| Crystal | Symmetry | System | Functional | Remark | Result |
|---|---|---|---|---|---|
| N(CH3)2 adsorbed on Si-terminated tetragonal MoSi2(112) precovered with 15.7 Si per nm² | - | 1.65 nm² cell | rev-vdW-DF2 | this method missed its lab check on clean surfaces; the surface itself rearranges; the layer rearranges into a lower form than its reference; the search may have missed a lower arrangement of the layer; the layer is metastable | ΔE_form with CH₄, NH₃ and H₂ gases as the energy reference 0.29 eV |
| gas-phase ion-pair formation e⁻ + Al(tBu) → Al⁺ + tBu⁻ + e⁻ | - | - | B2GP-PLYP-D3(BJ)//ωB97X-D3(BJ) | not checked against measurements | thermodynamic threshold energy at 0 K 8.46 eV |
| a-SiO₂ (4.1 OH/nm²) | - | reaction [C4H12NSi]* + Ru(acac)2(CO)2 → [C4H12NSi]Ru(acac)2(CO)* + CO (Ru(acac)2(CO)2 = bis(acetylacetonato)dicarbonylruthenium) at a full inhibitor layer of bis(dimethylamino)dimethylsilane (bound by SiMe2(NMe2)2 + H* → SiC4H12N* + C2H7N; 2.1 per nm²), 1.45 nm² cell | optB88-vdW//r2SCAN+rVV10 | not checked against measurements; one patch of a glass that a learned potential made; the slab has a lower form | TS energy relative to separated reactants 1.23 eV; energy barrier with respect to the adsorbed state 2.33 eV; ΔEr for forming the adsorbed products from the non-interacting reactants -0.03 eV; net reaction energy with reactants and products at infinite separation 0.22 eV |
| tetragonal (P42/nmc) Hf₀.₅Zr₀.₅O₂:Sr with Sr at a cation-site fraction of 3.12% and compensating V_O at an O-site fraction of 1.56% | - | clamped to the polar phase's (111) plane at +1% biaxial strain, in its own lowest orientation, one quasi-random Zr16Hf15SrO63 cell | GGA-PBEsol | the same calculation in r2SCAN+rVV10 missed its lab check; the tetragonal cell is distorted, and is tetragonal only on average | εr^S (static, mean) 44.2; static κ normal to the film at fixed strain, fourfold axis about 55° off the film normal 38.6; minimum principal value of the static relative permittivity tensor at fixed strain 22.5; intermediate principal value of the clamped static dielectric tensor 48.0; highest principal static k value at fixed strain 62.2 |
| the gas-phase dissociative ionization e⁻ + WF3Cl3 → WF3Cl2⁺ + Cl + 2 e⁻ | - | - | B2GP-PLYP-D3(BJ)//ωB97X-D3(BJ) | not checked against measurements | thermodynamic threshold energy at 0 K 11.39 eV |
| amorphous ternary oxide containing indium and zinc in a mole ratio of 1 to 2 | - | Zn atom (bonded to 4 O; 3.91 Å from the defect) at interstitial H (charge -1; as H on metal; nearest metals In at 1.9 Å, In at 1.9 Å, In at 3.1 Å, Zn at 3.1 Å and Zn at 3.2 Å) | r²SCAN | such values missed their lab check; a learned potential made the glass; usually not the lowest form at this charge | nuclear quadrupole coupling constant C_Q of ⁶⁷Zn -16.3 MHz; η (EFG) 0.68 |
| otherwise H-covered Si(110) | - | reaction F* + H* → HF(g) (recombinative desorption) at two bonded surface atoms (Si-F and Si-H), 1.25 nm² cell | r2SCAN+rVV10 | this method missed its lab check on barriers | barrier height 3.09 eV; reverse activation barrier measured from the adsorbed final state 0.07 eV; overall reaction barrier, maximum energy rise from any state to a subsequent state, including product desorption 3.31 eV |
| wurtzite BeO | P6₃mc | phosphorus-on-beryllium substitution, charge +3, no free-carrier scattering, averaged over directions | r2SCAN + T-matrix and Boltzmann transport | this method missed its lab check on dopants that give free carriers; the defect's scattering is probably a little low | kL (300 K, defect conc. 1e17 cm⁻³) 353 W/mK; κ_lat(300 K) at a defect concentration of 1×10¹⁸ cm⁻³ 346 W/mK; lattice thermal conductivity κl (300 K, 1e19 defects/cm³) 291 W/mK; lattice thermal conductivity κL (300 K, 1e20 defects/cm³) 143 W/mK; lattice thermal conductivity (LTC) with 1 × 10^21 defects/cm^3 at T = 300 K 52.4 W/mK |
| rutile-type TiO₂–GeO₂ superlattice with (001) interfaces | - | 3 and 1 cation planes in turn, stress-free, space group Amm2, the ideal rutile cell's axes a ≤ b | LDA | not checked against measurements; undoped rutile TiO2 comes out much too soft | mean polar off-centring of titanium along the a axis 0.065 Å; average polar shift of Ti in the b direction 0.065 Å; c component of the average Ti polar displacement 0.000 Å |
| 4H-SiC | P63mc | Al on Si's site next to a vacancy of C, 4H polytype, charge 0, spin 1/2, on the hexagonal site of C and the quasi-cubic site of Si, about Cs symmetry, nucleus: Al with 3 C at 1.96 to 1.97 Å, part of the defect, 3.11 Å from the atom with the most spin | DD-PBE0 on HSE06 geometries | the isotropic part lacks core polarization | ²⁷Al isotropic hyperfine coupling constant -12.4 MHz; axial hyperfine coupling constant b of ²⁷Al with A∥ = a + 2b -1.07 MHz |
| Cl_O in amorphous In-Ga-Zn-O (In:Ga:Zn = 1:1:2) | - | at an O site originally bonded to In at 2.04 Å, Zn at 2.07 Å, Zn at 2.10 Å, In at 2.17 Å | HISS | a learned potential made the glass; not checked against measurements; one site in one model; includes a lasting rearrangement of the glass | (1-/1+) defect level below the bottom of the conduction band -0.10 eV |
| monoclinic ZrO₂ | P2₁/c | lanthanum-on-zirconium substitution, charge +2, spin 3/2, about C1 symmetry, nucleus: O with 3 Zr at 2.14 to 2.20 Å, 1 La at 2.38 Å and 1 O at 2.39 Å, 2.39 Å from the atom with the most spin | PBEsol on HSE06 geometries | a lower, rearranged state exists | Fermi contact hyperfine coupling a_iso of ¹⁷O -1.37 MHz; ¹⁷O anisotropic HFCC A_aniso (A∥ = A_iso + 2A_aniso) -3.98 MHz; integrated spin magnetization in the atom's Voronoi volume 0.077 electrons |
| surface reaction MoO((CH₃)₃CN)(ads) → MoO(ads) + (CH₃)₃CN(ads) on Mo(321) | - | - | rev-vdW-DF2 | this method missed its lab check | barrier height from the adsorbed reactant to the transition state 0.79 eV |
| 5-layer stack of BN in Ab Bc Ab Ba Cb stacking | - | sites lettered from the bottom, anions in capitals | r2SCAN+rVV10 | - | Δz between the facing atomic planes of layers 1 and 2 (bottom layer = 1) 3.276 Å; Δz between the facing atomic planes of layers 2 and 3 (bottom layer = 1) 3.261 Å; Δz between the facing atomic planes of layers 3 and 4 (bottom layer = 1) 3.273 Å; Δz between the facing atomic planes of layers 4 and 5 (bottom layer = 1) 3.277 Å |
| MgCp2 adsorbed on amorphous Si3N4 with 4.3 NH2 and 4.3 NH per nm² | - | coverage 0.86 per nm², intact | HSE06-D3//r2SCAN+rVV10 | not checked against measurements; partly dissociated, with a bond stretched by over 18%; one small patch, and a learned potential made the glass; the surface is metastable, as it has a lower form | ΔE_ads (negative means binding) -1.44 eV |
| the aqueous reaction SiF3(N(SiH3)2) + H2SO4 → SiF3(OS(O)2(OH)) + SiH3(NHSiH3) | - | undissociated molecules at 1 mol/L in pure water, no explicit solvent | DLPNO-CCSD(T)/CBS//B3LYP-D4 plus ωB97M-V/SMD solvation | checked against only a few measurements | ΔG at 25 °C 9.1 kJ mol⁻¹ |
| cleavage of the Si–Ge bond by aqueous F⁻ in the Si(GeH₃)₂F-GeH₃ cluster model of SiGe | - | 3 further explicit waters, etchant at 1 mol/L, an alternative to the lowest path found, associative path | r2SCAN-D4/SMD//B3LYP-D4 | this method missed its lab check; rough, as a constrained structure stands in for a saddle; ωB97M-V's barriers for Ge and SiGe are far above those from measured etch rates | ΔG‡ at 25 °C (maximum rise in G from the reactants or any prior minimum) 49.2 kJ mol⁻¹ |
| the gas-phase dissociation Hf(NMe2)4 → Hf(NMe2)3 + NMe2 | - | - | ωB97M-V//ωB97X-D3(BJ) | not checked against measurements | bond cleavage energy at 0 K 4.15 eV |
| W(110) (clean surface) | - | reaction HfCp(NMe2)3 → Hf(C5H5)(NMe2)2* + NMe2* (HfCp(NMe2)3 = (cyclopentadienyl)tris(dimethylamido)hafnium) at a full inhibitor layer of 1,3-dimethylimidazol-2-ylidene (bound by IMe → C5H7N2* + ½ H2; 3.4 per nm²), 1.48 nm² cell, gas at 10 Pa | transition-state theory on r2SCAN+rVV10 | not checked against measurements; from a constrained structure, not a true saddle; the final products' energy is unknown; the inhibitors move aside, over an unknown barrier; with estimated vibrations | log10 of the site-normalised net rate (s⁻¹) at 150 °C, parallel reactions not considered -64.0; log10 of the site-normalised net rate (s⁻¹) at 250 °C, parallel reactions not considered -53.2; log10 of the site-normalised net rate (s⁻¹) at 350 °C, parallel reactions not considered -45.8 |
| cubic AlRu | Pm3̄m | (2 1̄ 1) surface plane, unreconstructed, vicinal to Al-ended (100), third lowest-energy edge termination in PBEsol at midway chemical potentials, whose least coordinated atom is Ru with 8 neighbours, with 1 fewer Al atom per period than the crystal and its terraces would have | GGA-PBEsol | not checked against measurements | work function 4.6 eV |
| HCOOH(ads) on Ru(0001) with an initial EtCp coverage of 1.3 per nm² | - | 1.59 nm² cell | RPBE//rev-vdW-DF2 | the same calculation in rev-vdW-DF2 missed its lab check on clean surfaces | binding energy to the surface (negative if bound) -0.01 eV |
| zinc-blende SiGe | F-43m | interstitial Si, an ordered alloy, charge 0 | r²SCAN | such values missed their lab check; one k-point can split like atoms by about 0.3 eV | initial-state chemical shift of the germanium 2p binding energy for one atom 1.4 Å from the centre of the defect, referenced to the perfect lattice 0.11 eV; initial-state chemical shift of the germanium 2p binding energy for one atom 2.8 Å from the centre of the defect, referenced to the perfect lattice 0.37 eV; average change in germanium 2p binding energy from its perfect-crystal value for 2 atoms 3.1 Å from the defect center (initial-state approximation) -0.15 eV; initial-state chemical shift of the germanium 2p binding energy for one atom 4.2 Å from the centre of the defect, referenced to the perfect lattice 0.05 eV; initial-state chemical shift of the germanium 2p binding energy for one atom 4.3 Å from the centre of the defect, referenced to the perfect lattice 0.02 eV; initial-state chemical shift of the germanium 2p binding energy for one atom 4.7 Å from the centre of the defect, referenced to the perfect lattice 0.05 eV |
| gaseous Mg(EtCp)2 | - | name: bis(ethylcyclopentadienyl)magnesium | ωB97X-D3(BJ) | - | shortest centre–ligand Mg–C bond distance 2.315 Å; maximum Mg–C distance (central atom to ligand) 2.334 Å; EtCp-Mg-EtCp angle 178 degrees |
| zinc blende GaN with Zn on 16.7% of the cation sites and Zr on 16.7% of the cation sites | - | stress-free, one quasi-random Ga32Zn8Zr8N48 cell | r2SCAN+rVV10 | not checked against measurements; sensitive to the k-mesh or electronic state | energy difference from the wurtzite phase, E − E_wurtzite 14.9 meV per formula unit |
| a free-standing (101) film of 4 cation layers cut from anatase (I41/amd) TiO2 | - | 2×1 cell, with 2 H2O taken up on each face per 39 Å² cell | LDA on r2SCAN+rVV10 geometries | not checked against measurements; sensitive to the arrangement of H | absolute value of the vacuum-level discontinuity across the film 0.01 eV |
| hydroxylated bixbyite Y₂O₃(111) surface with 3.1 bridging OH groups per nm² | - | surface Y atom (bonded to 5 O, and to S of the adsorbate; 1.5 Å below the adsorbate-free surface's top heavy atom; one of 3 alike) beside the adsorbed product of the step OH* + EtSH → SEt* + H2O, coverage 0.52 per nm² | r2SCAN+rVV10 | the product may have lower forms | distance from Y to its nearest bonded O neighbour 2.25 Å; Y-O bond length (max) 2.28 Å; d(Y–S_ads) 3.02 Å |
| am-Ga₂O₃ | - | O atom (neighbours Ga at 1.94 Å (which has 5 O), Ga at 2.01 Å (5 O), Ga at 2.04 Å (6 O), Ga at 2.04 Å (5 O)), defect-free, quenched sample 4 | LAK ΔSCF on r2SCAN geometries | not checked against measurements; a learned potential made the glass | oxygen 1s core-level binding energy minus its mean value in the film without defects -0.20 eV |
| amorphous indium gallium zinc oxide (In:Ga:Zn = 2:3:1 in atomic ratio) with interstitial hydrogen | - | mean over O sites bonded to 3 In | r²SCAN | a learned potential made the glass; not checked against measurements | ΔE relative to the O-site average, q = +1 -0.32 eV |
| orthorhombic HfO₂ | Pca2₁ | magnesium-on-hafnium substitution | DD-RSH-CAM | - | minimum Mg–O interatomic distance in charge state +2 1.94 Å; displacement of Mg from the lattice site in charge state +2 0.32 Å; minimum Mg–O interatomic distance in charge state +1 1.96 Å; displacement of Mg from the lattice site in charge state +1 0.34 Å; minimum Mg–O interatomic distance in charge state 0 1.96 Å; displacement of Mg from the lattice site in charge state 0 0.31 Å |
| the third transition state in the aqueous cleavage of the Si-N bond of SiF3-NHSiH3 (a cluster model of silicon nitride) by HF with acetic acid | - | 3 further explicit waters, etchant at 1 mol/L, its parts already together, associative path; at this point: Si-O forms | ωB97M-V/SMD//B3LYP-D4 | - | Si–N(leaving group) Wiberg bond index 0.48; IAO charge on the central Si atom 2.06 e; IAO charge on the leaving N -0.95 e |
| 2H-MoTe₂ | - | indium-on-molybdenum substitution | DD-RSH-CAM | this charge state isn't settled | minimum In–Te interatomic distance in charge state +1 2.86 Å; displacement of In from the lattice site in charge state +1 0.30 Å; minimum In–Te interatomic distance in charge state 0 2.84 Å; displacement of In from the lattice site in charge state 0 0.27 Å; minimum In–Te interatomic distance in charge state -1 2.87 Å; displacement of In from the lattice site in charge state -1 0.11 Å |
| zinc-blende AlSb | - | tungsten interstitial | DD-RSH-CAM | a lower state may be missing; a less sure level; this method missed its lab check on levels | zero-phonon line for electron capture in charge state +1 1.17 eV; lattice reorganization energy λ (e⁻ capture, initial q = +1) 0.14 eV; average vibrational quantum for electron capture by a centre of charge +1 31 meV; lower bound on the HR factor for electron capture at charge +1 4.5; classical CC-diagram barrier to nonradiative electron trapping by a defect of charge +1 1.90 eV; photoluminescence peak energy for radiative recombination of a conduction-band electron with the defect in charge state +1 1.03 eV |